DFT results

Crystal & Symmetry & System & Method & Remark & Electron affinity χ [eV] & experimental value \\
\hline
ordered Si$_{0.5}$Ge$_{0.5}$ & P$\bar{6}$m2 & (11$\bar{2}$0) surface plane, 5.9 Å film with H-terminated surfaces & DFT (PBE) & - & 3.12 & - \\
SnPbSTe & R3m & (11$\bar{2}$0) surface plane, 4.4 Å thick layer & DFT-LDA & - & 3.82 & - \\
InGa$_{2}$Al$_{3}$Te$_{6}$ & - & sheet & DFT (PBE) & doubtful & 3.37 & - \\
Ge$_{2}$BiSbTe$_{5}$ & Cm & (0 1 0) surface plane, 6.1 Å thick layer & DFT (PBEsol) & - & 3.80 & - \\
GaInAsSb & P3m1 & (11$\bar{2}$0) surface plane, 6.5 Å thick layer & DFT (PBEsol) & - & 4.40 & - \\
In$_{2}$GaAs$_{3}$ & Cc & (0 1 0) surface plane, 12.6 Å thick layer & r2SCAN meta-GGA & - & 4.10 & - \\
hexagonal Na$_{3}$Sb & P6$_{3}$/mmc & (0001) surface plane, 9.5 Å thick layer & PBE+D3 & - & 1.67 & Na3Sb (P63/mmc): electron affinity 2.1 eV \\
stishovite (SiO$_{2}$) & - & (0 0 1) surface plane, 6.7 Å thick layer & DFT (PBEsol) & - & 4.54 & SiO2 (phase not stated): electron affinity 0.9 eV \\
InSbSe$_{3}$ & - & sheet & DFT (PBEsol) & doubtful & 5.11 & - \\
chalcopyrite BeSiAs$_{2}$ & - & (1 1 0) surface plane, 11.3 Å thick layer & r2SCAN meta-GGA & - & 4.75 & - \\
GaSe & P-6m2 & sheet, 4 layers & PBE+D3(BJ) & - & 4.08 & GaSe (phase not stated): electron affinity 3.35 eV \\
hübnerite (manganese(II) tungstate) & - & (0 0 1) face, 10.0 Å thick film & SCAN & - & 4.29 & - \\
c-BN & - & (1 1 0) surface plane, 5.1 Å thick layer & DFT (PBE) & - & 3.89 & BN (cubic, F-43m): electron affinity -0.3 eV \\
chalcopyrite CuGaSe2 & I-42d & (110) surface, 8.0 Å film & r²SCAN+D3(BJ) & - & 3.80 & CuGaSe2 (I-42d): electron affinity 4 eV \\
wurtzite ZnS & P6$_{3}$mc & (10$\bar{1}$0) surface plane, 9.8 Å thick layer & DFT (PBEsol) & - & 3.70 & ZnS (phase not stated): electron affinity 3.9 eV (300 K) \\
PbZnS$_{2}$ & Cm & (0 1 0) surface plane, 7.6 Å thick layer & DFT (PBEsol) & doubtful: the cells may differ in a second way, such as a distortion that only some of them made, so their differences needn't come from the stated change & 3.30 & - \\
Al2NP & P3m1 & (11-20) surface, 10.5 Å film & DFT (PBE) & - & 4.04 & - \\
NaLiSb$_{2}$Se$_{4}$ & Cm & (0 1 0) surface plane, 11.5 Å thick layer & DFT (PBEsol) & - & 4.39 & - \\
KAgIn2Se2 & P-3m1 & (11-20) surface, 8.1 Å film & DFT (PBE) & - & 3.35 & - \\
BaGeF$_{6}$ & R$\bar{3}$m & (11$\bar{2}$0) surface plane, 7.5 Å thick layer & PBE+D3 & - & 3.49 & - \\
InSb & - & (110) film, about 9 Å thick, with P for the outermost Sb & PBE+D3 & - & 4.41 & - \\
gray tin (Sn) & - & (1 1 1) surface plane, 11.5 Å film with H-terminated surfaces & r²SCAN+SOC & - & 4.55 & - \\
cubic AlAs & - & (1 1 0) surface plane, 4.0 Å thick layer & r²SCAN+D3(BJ) & - & 3.63 & AlAs (zincblende, F-43m): electron affinity 3.5 eV (298 K) \\
1T-PtSe2 & P-3m1 & sheet, 2 layers & r²SCAN+D3(BJ) & - & 4.61 & - \\
Al2TeSe & - & As substituting for Te (site 3 of 3) in a sheet, 11.1% As & DFT (PBEsol) & - & 5.09 & - \\
Rb$_{2}$S$_{3}$ & Cmc2$_{1}$ & (1 0 0) surface plane, 7.4 Å thick layer & DFT (PBE) & - & 2.73 & - \\
ScAlN2 & P4/mmm & (110) surface, 4.3 Å film & DFT (PBE) & - & 2.52 & - \\
PbBr$_{2}$ & Cmce & sheet, 2 ML & rev-vdW-DF2 & - & 4.47 & - \\
Ag$_{2}$O & - & (111) film, slab thickness of about 11 Å & DFT (PBEsol) & - & 4.66 & - \\
GeSb$_{2}$Te$_{4}$ & - & bismuth replacing antimony (Bi$_{Sb}$) (site 1 of 2) in a sheet, 1 out of 8 & r2SCAN meta-GGA & doubtful & 4.14 & - \\
ordered Hf$_{0.5}$Ti$_{0.5}$S$_{2}$ & - & sheet & TPSS & - & 5.66 & - \\
rhombohedral CrCl3 & R-3 & sheet, 2 layers & r²SCAN+rVV10 & - & 4.93 & - \\